First-principles data

Within PBEsol ΔSCF on r2SCAN+rVV10 geometries, a Cl atom (bonded to Zr; one of 4 alike) of intact adsorbed ZrCl4 on α-quartz SiO2(10-10) with 7.6 vicinal ≡Si-OH per nm² (coverage 0.76 per nm²) (remark: its lab check passed, but had no case like this) is found to have a Cl 2p3/2 core-level binding energy (CLBE, from the surface's pre-adsorption vacuum level, aligned to one measured peak) of 204.74 eV.

A Cl atom (in Cl3HMoO; bonded to Mo, and to Hf of the surface; one of 2 alike) of the adsorbed product of the step O-MoCl4* + H2O → O-MoCl3(OH)* + HCl (earlier: MoCl5 binds at O-H and loses Cl as HCl) on HfO2(-111) (monoclinic, hydroxylated, 2.3 terminal OH nm⁻² + 2.3 bridging OH nm⁻²) (coverage 0.76 per nm²) was studied in r2SCAN ΔSCF on r2SCAN+rVV10 geometries (remark: its lab check passed, but had no case like this; the product may have lower forms), where its Cl 2p3/2 core-level binding energy (CLBE, from the surface's pre-adsorption vacuum level, aligned to one measured peak) equals 204.05 eV.

A Cl atom (bonded to 2 La of the surface; accepting 2 H bonds from O) of reacted HCl (split into Cl (on La) and H (on O)) on hydroxylated hexagonal La2O3(0001) (10.0 OH/nm²) (coverage 0.83 per nm²) was studied in HSE06 ΔSCF on r2SCAN+rVV10 geometries (remark: its lab check passed, but had no case like this; one of several forms of this termination; the surface is metastable, as it has a lower form; other products may be lower; a little less sure, as it converged slowly), where its Cl 2p3/2 core-level binding energy (CLBE, from the surface's pre-adsorption vacuum level, aligned to one measured peak) equals 201.68 eV.

A Cl atom (bonded to C, and to Cu of the surface; one of 2 alike) of intact adsorbed CCl4 on adsorbate-free Cu(111) (coverage 1.14 per nm²) was studied in PBEsol ΔSCF on r2SCAN+rVV10 geometries (remark: its lab check passed, but had no case like this; at best metastable, as a reacted form is lower), where its Cl 2p3/2 binding energy (referenced to the Fermi level, calibrated to one measured line) equals 199.91 eV.

A Cl atom (bonded to Si of the surface) of reacted ClF3 (split into Cl (on Si) and 3 × F (on Si)) on Cl:Si0.5Ge0.5(100)-(2×1) with both atoms of every dimer singly Cl-terminated (coverage 0.82 per nm²) was studied in r2SCAN ΔSCF on r2SCAN+rVV10 geometries (remark: one random arrangement of the alloy; other products may be lower), where its Cl 2p3/2 core-level binding energy (CLBE, from the surface's pre-adsorption vacuum level, aligned to one measured peak) equals 205.39 eV.

A Cl atom (in Cl3Zr; bonded to Zr; accepting an H bond from O; one of 3 alike) of the adsorbed product of the step O-H* + ZrCl4 → O-ZrCl3* + HCl on hydroxylated wurtzite ZnO(10-10) with 3.0 terminal OH, 3.0 bridging OH and 3.0 H2O per nm² (coverage 0.75 per nm²) was studied in HSE06 ΔSCF on r2SCAN+rVV10 geometries (remark: its lab check passed, but had no case like this; the product may have lower forms), where its Cl 2p3/2 core-level binding energy (CLBE, from the surface's pre-adsorption vacuum level, aligned to one measured peak) equals 203.09 eV.

A Cl atom (in Cl2Si; bonded to Si; one of 2 alike) of reacted SiCl2 (turned into Cl2HOSi (with OH from the slab, on Si)) on Si(100)-(2×1), with one OH and one H on each dimer, and every OH on the same side of the row (coverage 0.85 per nm²) was studied in PBEsol ΔSCF on r2SCAN+rVV10 geometries (remark: its lab check passed, but had no case like this; the surface is metastable, as it has a lower form; other products may be lower), where its Cl 2p3/2 core-level binding energy (CLBE, from the surface's pre-adsorption vacuum level, aligned to one measured peak) equals 204.10 eV.

Within HSE06 ΔSCF on r2SCAN+rVV10 geometries, a Cl atom (bonded to 3 Y of the surface) of reacted HfCl4 (split into Cl3Hf (on O and Y) and Cl (on Y)) on bare bixbyite Y2O3(111) (coverage 0.52 per nm²) (remark: its lab check passed, but had no case like this; other products may be lower) is found to have a Cl 2p3/2 core-level binding energy (CLBE, from the surface's pre-adsorption vacuum level, aligned to one measured peak) of 203.08 eV.

Within PBEsol ΔSCF on r2SCAN+rVV10 geometries, a Cl atom (bonded to Si) of intact adsorbed SiHCl3 on pristine anatase TiO2(101) (coverage 0.86 per nm²) (remark: its lab check passed, but had no case like this; at best metastable, as a reacted form is lower) is found to have a Cl 2p3/2 core-level binding energy (CLBE, from the surface's pre-adsorption vacuum level, aligned to one measured peak) of 206.07 eV.

A Cl atom (bonded to 3 Ir of the surface) of the adsorbed product of the step MoCl5 → MoCl4* + Cl* on adsorbate-free Ir(111) (coverage 0.98 per nm²) was studied in r2SCAN ΔSCF on r2SCAN+rVV10 geometries (remark: its lab check passed, but had no case like this; the product may have lower forms), where its Cl 2p3/2 binding energy (referenced to the Fermi level, calibrated to one measured line) equals 198.66 eV.

A Cl atom (in AlCl; bonded to Al) of the adsorbed product of the step O-H* + O-AlMeCl* → (O)2AlCl* + CH4 (earlier: AlMe2Cl monomer binds at O-H and loses Me as CH4) on amorphous Ta2O5 surface with OH at an areal density of 4.7 nm⁻² (coverage 0.79 per nm²) was studied in HSE06 ΔSCF on r2SCAN+rVV10 geometries (remark: its lab check passed, but had no case like this; one small patch, and a learned potential made the glass; the surface is metastable, as it has a lower form; the product may have lower forms), where its Cl 2p3/2 core-level binding energy (CLBE, from the surface's pre-adsorption vacuum level, aligned to one measured peak) equals 204.24 eV.

A Cl atom (bonded to P, and to Ni of the surface; one of 2 alike) of intact adsorbed PCl3 on bare NiSi(010), in the setting Pnma, whose b is the shortest axis (coverage 0.89 per nm²) was studied in RPBE ΔSCF on r2SCAN+rVV10 geometries (remark: its lab check passed, but had no case like this; the thin slab distorts; the surface is metastable, as it has a lower form; at best metastable, as a reacted form is lower), where its Cl 2p3/2 binding energy (referenced to the Fermi level, calibrated to one measured line) equals 198.39 eV.

Within r2SCAN ΔSCF on r2SCAN+rVV10 geometries, a Cl atom (bonded to W, and to Co and Si of the surface) of intact adsorbed WOCl4 on CoSi2(111) (bare, Si-Co-Si termination) (coverage 0.91 per nm²) (remark: its lab check passed, but had no case like this; partly dissociated, with a bond stretched by over 18%; at best metastable, as a reacted form is lower) is found to have a Cl 2p3/2 binding energy (referenced to the Fermi level, calibrated to one measured line) of 198.49 eV.

A Cl atom (bonded to W) of intact adsorbed WCl5 on adsorbate-free Mo(110) (coverage 0.89 per nm²) was studied in r2SCAN ΔSCF on r2SCAN+rVV10 geometries (remark: its lab check passed, but had no case like this; at best metastable, as a reacted form is lower; a charge-transfer final state, so the main line may lie higher), where its Cl 2p3/2 binding energy (referenced to the Fermi level, calibrated to one measured line) equals 197.25 eV.

Within HSE06 ΔSCF on r2SCAN+rVV10 geometries, a Cl atom (bonded to 2 Al; accepting an H bond from O) of intact adsorbed Al2Cl6 on hydroxylated α-Al2O3(0001) slab carrying 15.3 bridging OH groups per square nanometer of surface (coverage 0.73 per nm²) (remark: its lab check passed, but had no case like this; partly dissociated, with a bond stretched by over 18%) is found to have a Cl 2p3/2 core-level binding energy (CLBE, from the surface's pre-adsorption vacuum level, aligned to one measured peak) of 203.12 eV.

Within RPBE ΔSCF on r2SCAN+rVV10 geometries, a Cl atom (in Cl3W; bonded to W; one of 3 alike) of the adsorbed product of the step WCl4* → WCl3* + Cl* (earlier: WCl5 dissociates at its bond to Cl) on adsorbate-free Pt(111) (coverage 0.94 per nm²) (remark: its lab check passed, but had no case like this; the program warned about the relaxation's electronic state; the product may have lower forms) is found to have a Cl 2p3/2 binding energy (referenced to the Fermi level, calibrated to one measured line) of 198.31 eV.

Within r2SCAN ΔSCF on r2SCAN+rVV10 geometries, a Cl atom (in Cl2HHfO; bonded to Hf; accepting an H bond from O; one of 2 alike) of the adsorbed product of the step O-HfCl3* + H2O → O-HfCl2(OH)* + HCl (earlier: HfCl4 binds at O-H and loses Cl as HCl) on hydroxylated monoclinic ZrO2(001), with 7.5 bridging OH per nm² (coverage 0.93 per nm²) (remark: its lab check passed, but had no case like this; the product may have lower forms) is found to have a Cl 2p3/2 core-level binding energy (CLBE, from the surface's pre-adsorption vacuum level, aligned to one measured peak) of 203.26 eV.

A Cl atom (in Cl3Si; bonded to Si; one of 2 alike) of reacted SiCl4 (split into Cl3Si (on C and Si) and Cl (on Si)) on clean 4H-SiC(11-20) surface (coverage 0.93 per nm²) was studied in HSE06 ΔSCF on r2SCAN+rVV10 geometries (remark: its lab check passed, but had no case like this; other products may be lower), where its Cl 2p3/2 core-level binding energy (CLBE, from the surface's pre-adsorption vacuum level, aligned to one measured peak) equals 205.65 eV.

Within RPBE ΔSCF on r2SCAN+rVV10 geometries, a Cl atom (bonded to 3 W of the surface; one of 3 alike) of reacted InCl3 (split into In (on W) and 3 × Cl (on W)) on adsorbate-free W(110) (coverage 0.88 per nm²) (remark: its lab check passed, but had no case like this; other products may be lower) is found to have a Cl 2p3/2 binding energy (referenced to the Fermi level, calibrated to one measured line) of 199.63 eV.

A Cl atom (bonded to 2 Ga of the surface) of the adsorbed product of the step TiCl4 → TiCl3* + Cl* on bare β-Ga2O3(010) (coverage 0.73 per nm²) was studied in HSE06 ΔSCF on r2SCAN+rVV10 geometries (remark: its lab check passed, but had no case like this; the surface is metastable, as it has a lower form; the product may have lower forms), where its Cl 2p3/2 core-level binding energy (CLBE, from the surface's pre-adsorption vacuum level, aligned to one measured peak) equals 205.39 eV.

A Cl atom (bonded to Ga of the surface) of reacted SiH2Cl2 (split into ClH2Si (on As) and Cl (on Ga)) on clean (110) surface of In0.5Ga0.5As (coverage 0.69 per nm²) was studied in r2SCAN ΔSCF on r2SCAN+rVV10 geometries (remark: its lab check passed, but had no case like this; the alloy is an ordered stand-in; other products may be lower), where its Cl 2p3/2 core-level binding energy (CLBE, from the surface's pre-adsorption vacuum level, aligned to one measured peak) equals 202.78 eV.

A Cl atom (bonded to 3 Ta of the surface; one of 2 alike) of reacted SiHCl3 (split into ClSi (on Ta), H (on Ta) and 2 × Cl (on Ta)) on adsorbate-free Ta(110) (coverage 0.81 per nm²) was studied in RPBE ΔSCF on r2SCAN+rVV10 geometries (remark: its lab check passed, but had no case like this; other products may be lower), where its Cl 2p3/2 binding energy (referenced to the Fermi level, calibrated to one measured line) equals 199.66 eV.

A Cl atom (bonded to 2 In of the surface) of reacted SiMe3Cl (split into C3H9FSi (with F from the slab, with no bond to the surface) and Cl (on In)) on fluorinated bixbyite-type In2O3(111) with 3.4 F atoms/nm² in bridge sites (coverage 0.56 per nm²) was studied in HSE06 ΔSCF on r2SCAN+rVV10 geometries (remark: its lab check passed, but had no case like this; other products may be lower), where its Cl 2p3/2 core-level binding energy (CLBE, from the surface's pre-adsorption vacuum level, aligned to one measured peak) equals 204.07 eV.

A Cl atom (bonded to W, and to Rh of the surface) of intact adsorbed WOCl4 on adsorbate-free Rh(111) (coverage 1.01 per nm²) was studied in r2SCAN ΔSCF on r2SCAN+rVV10 geometries (remark: its lab check passed, but had no case like this; partly dissociated, with a bond stretched by over 18%; at best metastable, as a reacted form is lower), where its Cl 2p3/2 binding energy (referenced to the Fermi level, calibrated to one measured line) equals 198.91 eV.